First-principles data

AlCNSi (P3m1, #156), -0.8% [11-20] uniaxial strain by PBEsol on HSE06 bands with spin–orbit coupling (remark: doubtful) -> μp (⊥ stress, avg., 300 K) 55.29 cm2/V·s